1. a-HfO₂ (6.7 OH/nm²), O atom (bonded to Mo) of intact adsorbed MoOCl4, coverage 0.84 per nm²: r2SCAN ΔSCF on r2SCAN+rVV10 geometries (remark: not checked against measurements; one small patch, and a learned potential made the glass; at best metastable, as a reacted form is lower; a bond of the surface opens; less sure, as electrons probably drifted into a level that the hole pulls down) O 1s binding energy minus that of O bonded to Mo in gaseous MoOCl₄ -2.84 eV, screening contribution to the O 1s binding energy shift with respect to O bound to Mo in gaseous MoOCl₄ -1.35 eV